Simulation summary

monoclinic RbAlP in C2/m, no. 12, -0.8% uniaxial strain parallel to [010] / DD-r²SCANH / calculated band gap: 1.48 eV
Ca2Y3LuO8 in Cm / HSE06 hybrid DFT / calculated band gap: 4.71 eV
monoclinic SnSb<sub>2</sub>O<sub>6</sub> in C2/c, no. 15, (001)-plane biaxial strain: -2.4%, cell clamped out of plane / DFT (PBEsol) / calculated band gap: 0.00 eV
rhombohedral TiPt<sub>2</sub>S<sub>6</sub> in R-3, no. 148, under an applied pressure of 6 GPa / rev-vdW-DF2 / calculated band gap: 0.00 eV